Compound & Symmetry & System & Theory & Remark & Result & measured \\
\hline
corundum-type V2O3 & R-3c & -1% equibiaxial strain in (11-20) & DFT (PBEsol) & - & electronic density of states near the Fermi level (within about 0.2 eV) 0.323 states/eV per atom; spin polarization P close to the Fermi level 30.72 %; largest atomic spin magnetic moment 1.006 Bohr magnetons & unstrained V2O3 (R-3c): ordered moment = 1.2 μB (for V) \\
Ni3FePt4 & P4/mmm & - & OFR2 & - & calculated VBM–CBM gap 0.00 eV & - \\
LaMoN3 & P2_1/m & +1% equibiaxial strain in (001) & DFT (r2SCAN) & doubtful & hole effective mass (harmonic mean over directions) 1.083 m_e & - \\
AgCu2GaS4 & Pmn2_1 & uniaxially strained by -3% along [001] & hybrid DFT (HSE06) & - & calculated VBM–CBM gap 0.00 eV & - \\
ScAuIn5 & P4/mmm & uniaxially strained by -1% along [001] & hybrid DFT (HSE06) & - & calculated VBM–CBM gap 0.00 eV & - \\
VGaF3 & Pm-3m & - & DFT (r2SCAN) & - & atomic volume 13.9 Å3/atom & - \\
ordered PbSe0.5Te0.5 & P4/mmm & - & DFT (r2SCAN) & - & atomic volume 32.3 Å3/atom & - \\
Mn3Sn & P6_3/mmc & - & DFT (r2SCAN) & - & total magnetic moment per atom 2.80 μB per atom & - \\